Computed values

Crystal	Case	Functional	d_min(O–Ru), adsorbate O to surface Ru [Å]	d_min(C–Ru), adsorbate C to surface Ru [Å]	Longest O–C bond in the adsorbed species [Å]	d(O–H) in the adsorbate [Å]
COOH adsorbed on Ru(10-15) precovered with 1.8 (EtCp) per nm²	1.69 nm² cell	rev-vdW-DF2	2.13	2.03	1.35	0.98